Computed values

Calculations on CaAg2O4 (space group I41/a) with DFT-r2SCAN yield a C16 of 17.6 GPa.

Calculations on Ho2Al3Si2 (space group C2/m) with DFT-r2SCAN yield a volume-specific absorption cross-section σ_abs/V of a small sphere in H₂O (400–700 nm) of 10 μm²/μm³ and a volume-specific absorption cross-section σ_abs/V of a small sphere in H₂O (700–1350 nm) of 4.2 μm²/μm³.

With DFT-r2SCAN, we obtain for Ba2Au3ZnSn4 (space group P-4m2) a Bader volume averaged over Ba sites of 27.1 Å^3, a Bader volume averaged over Au sites of 28.4 Å^3, a Bader volume averaged over Zn sites of 19.4 Å^3 and a Bader volume averaged over Sn sites of 25.6 Å^3.

With DFT-r2SCAN, we obtain for Co4 Nb1 Ni1 (space group F4̄3m) an atomic volume of 12.0 A^3/atom.